{"compound": "In-Ga-Zn oxide (amorphous, 3:2:1 metal atomic ratio)", "system": "O atom (bonded to 3 In and 1 Ga; 2.40 Å from the defect) at an O vacancy (charge 0; the missing O was bonded to 2 In, 1 Ga and 1 Zn; nearest metals Ga at 1.5 Å, In at 2.1 Å, In at 2.6 Å, Zn at 2.9 Å and Zn at 3.0 Å)", "method": "r²SCAN", "remark": "such values missed their lab check; a learned potential made the glass", "electric quadrupole coupling constant C_Q of the O-17 nucleus [MHz]": -2.26, "electric field gradient asymmetry parameter": 0.47}
{"compound": "In-Ga-Zn oxide (amorphous, 1:4:1 metal atomic ratio)", "system": "O atom (bonded to 1 In, 2 Ga and 1 Zn; 3.97 Å from the defect) at interstitial H (charge -1; as a hydroxyl; nearest metals Ga at 2.4 Å, Zn at 2.5 Å, Ga at 2.8 Å, In at 2.8 Å and Zn at 3.0 Å)", "method": "LAK on r²SCAN geometries", "remark": "such values missed their lab check; a learned potential made the glass; metals trap two of the electrons, and in HSE06 such forms are almost never as stable as charge +1", "electric quadrupole coupling constant C_Q of the O-17 nucleus [MHz]": 2.77}
{"compound": "In-Ga-Zn oxide (amorphous, 2:3:1 metal atomic ratio)", "system": "O atom (bonded to 1 In and 2 Ga at 1.86 to 2.11 Å), quenched sample no. 7, free of defects", "method": "r²SCAN", "remark": "such values missed their lab check; a learned potential made the glass", "electric quadrupole coupling constant C_Q of the O-17 nucleus [MHz]": 4.01, "electric field gradient asymmetry parameter": 0.81}
{"compound": "amorphous In-Ga oxide (In:Ga = 2:1)", "system": "O atom (bonded to 1 In and 2 Ga at 1.88 to 2.14 Å), defect-free, quenched sample 4", "method": "r²SCAN", "remark": "such values missed their lab check; a learned potential made the glass", "electric quadrupole coupling constant C_Q of the O-17 nucleus [MHz]": 3.72, "electric field gradient asymmetry parameter": 0.56}
{"compound": "amorphous In-Ga-Zn oxide (In:Ga:Zn = 4:1:1)", "system": "O atom (bonded to 3 In and 1 Ga; 3.17 Å from the defect) at an O vacancy (charge 0; the missing O was bonded to 2 In and 1 Ga; nearest metals Ga at 1.6 Å, In at 1.8 Å, In at 2.5 Å, In at 3.3 Å and In at 3.5 Å)", "method": "HSE06 on r²SCAN geometries", "remark": "such values missed their lab check; a learned potential made the glass; the sign means little, as η is near 1", "electric quadrupole coupling constant C_Q of the O-17 nucleus [MHz]": 2.18}
{"compound": "a-InZnO (In:Zn = 2:1)", "system": "O atom (bonded to 2 In and 2 Zn; 3.35 Å from the defect) at interstitial H (charge +1; as a hydroxyl; nearest metals In at 2.6 Å, In at 2.7 Å, In at 2.7 Å, Zn at 2.8 Å and In at 2.9 Å)", "method": "HSE06 on r²SCAN geometries", "remark": "such values missed their lab check; a learned potential made the glass; includes a lasting rearrangement of the glass", "electric quadrupole coupling constant C_Q of the O-17 nucleus [MHz]": 3.48}
{"compound": "a-GaZnO (Ga:Zn = 1:5)", "system": "O atom (bonded to 1 Ga and 2 Zn; 3.60 Å from the defect) at an O vacancy holding two H (charge +2; as one H on metal and a hydroxyl; the missing O was bonded to 1 Ga and 3 Zn; nearest metals Ga at 1.7 Å, Zn at 2.1 Å, Zn at 2.1 Å, Zn at 2.3 Å and Zn at 3.4 Å)", "method": "LAK on r²SCAN geometries", "remark": "such values missed their lab check; a learned potential made the glass", "electric quadrupole coupling constant C_Q of the O-17 nucleus [MHz]": 4.60}
{"compound": "a-GaZnO (Ga:Zn = 2:1)", "system": "O atom (bonded to 2 Ga and 1 Zn; 3.35 Å from the defect) at interstitial H (charge -1; as a hydroxyl; nearest metals Ga at 2.4 Å, Zn at 2.6 Å, Zn at 2.7 Å, Zn at 3.1 Å and Ga at 3.2 Å)", "method": "HSE06 on r²SCAN geometries", "remark": "such values missed their lab check; a learned potential made the glass; metals trap two of the electrons", "electric quadrupole coupling constant C_Q of the O-17 nucleus [MHz]": 5.71}